r²SCAN gives Al_Zr–V_Zr defect complex in cubic AlZr₃ (Pm3̄m) (remark: not checked against measurements) a binding energy (positive if they attract) (Zr vacancy and Al on Zr's site) of 0.14 eV.
GGA-PBEsol predicts that Y2CH2 (P-3m1) (r2SCAN structure) has a mean Fermi velocity of 4.52 ×10⁵ m/s.
transition-state theory on rev-vdW-DF2//r2SCAN+rVV10 predicts that the reaction [C4H7O]* + MoO2Cl2 → Cl* + [C4H7O]MoO2Cl* at a full inhibitor layer of butanal (bound by butanal → C4H7O* + ½ H2; 4.0 per nm²) on bare tungsten(110) (1.48 nm² cell, gas at 10 Pa) (remark: not checked against measurements; a higher saddle may lie on the way; the product can fall back, so it assumes a further step that takes 1 s; with estimated vibrations) has a log10 of the net rate per site in s⁻¹, ignoring competing reactions (250 °C) of -5.5, a log10 of the net rate per site in s⁻¹, ignoring competing reactions (400 °C) of -7.4 and a log10 of the net rate per site in s⁻¹, ignoring competing reactions (550 °C) of -8.6.
r²SCAN gives interstitial copper at a prismatic stacking fault lying in the (112̄0) plane of hexagonal OZn (P6₃mc) (with a shift of 1/2[1-101], charge +1) (remark: not checked against measurements) a segregation energy (on the lowest site in the fault, negative if bound) of -1.526 eV.
LDA gives ZrO₂ (polar orthorhombic, No. 29) doped with Ga and Ta on 6.25% and 6.25% of the cation sites respectively (stress-free, one quasi-random Zr28Ga2Ta2O64 cell, uniform polarization reversal with oxygen crossing the cation planes, through Pbcm) (remark: the same calculation in r2SCAN+rVV10 missed its lab check; real films switch at far lower fields) an intrinsic coercive field from the path's steepest slope (forward) of 13.5 MV/cm and an intrinsic coercive field from the path's steepest slope (backward) of 12.1 MV/cm.
r2SCAN+rVV10 predicts that an unsupported 6-cation-layer slab model of the (100) surface of cubic fluorite CeO₂ (Fm-3m) (with 2 H2O taken up on each face per 29 Å² cell) (remark: not checked against measurements; sensitive to the arrangement of H) has a magnitude of the difference between its faces' vacuum levels of 0.00 eV and a change in ionisation energy from the bare film (from the bulk band edge, mean of both faces) of -1.28 eV.
r²SCAN gives an isolated 1.71 nm thick (0001) slab of hexagonal Ru (P6₃/mmc) (8 atomic layers, with 7.9 F atoms/nm² adsorbed in an ordered layer on the top face) a relaxed interlayer spacing (layers 1 and 2 from the top) of 2.032 Å, a relaxed interlayer spacing (layers 2 and 3 from the top) of 2.153 Å and a relaxed interlayer spacing (layers 3 and 4 from the top) of 2.146 Å.
HSE06 on r2SCAN geometries predicts that a Zn atom (with a share of the trapped electrons; neighbours O at 1.96, 2.06 and 2.12 Å; nearest metal Ga at 2.55 Å; 1.65 Å from the defect) at an O vacancy (charge 0; the missing O was bonded to 2 In, 1 Ga and 1 Zn; nearest metals Ga at 1.4 Å, Zn at 1.6 Å, In at 2.5 Å, In at 2.9 Å and Ga at 3.1 Å) in underdense amorphous InGaZnO₄ of density 5.53 g/cm³ (remark: such values missed their lab check; a learned potential made the glass) has a quadrupole coupling C_Q of ⁶⁷Zn of 19.2 MHz and a field-gradient asymmetry η of 0.74.
RPBE + transition-state theory with r2SCAN vibrations gives the Rh vacancy (V_Rh) in orthorhombic Rh₂Si (Pnma) (remark: the same calculation in r2SCAN missed its lab check on diffusion in compounds) a log10 of the defect's own diffusion coefficient in cm²/s at 300 °C (along a) of -13.6.
r2SCAN-D4//ωB97X-D3(BJ) predicts that the gas-phase ion-pair formation e⁻ + Ru(cod) → Ru⁻ + cod⁺ + e⁻ (cod: 1,5-cyclooctadiene) (remark: not checked against measurements; an atom's spin-orbit lowering may be too small) has a thermochemical threshold energy at 0 K of 10.70 eV.
r2SCAN+rVV10 predicts that wurtzite-structure Al₀.₇₅Sc₀.₂₅N with 16.7% of its cation sites occupied by Y ((0001) film at -2% biaxial strain, one quasi-random Al28Sc12Y8N48 cell) has a density of 3.824 g/cm³, an effective polar phonon frequency (perpendicular to c) of 574 cm-1 and an effective polar phonon frequency (along c) of 477 cm-1.
B2GP-PLYP-D3(BJ)//ωB97X-D3(BJ) predicts that the gas-phase dissociative ionization e⁻ + PH2(NHMe) → PH2⁺ + NHMe + 2 e⁻ (remark: not checked against measurements) has a thermochemical threshold energy at 0 K of 12.79 eV.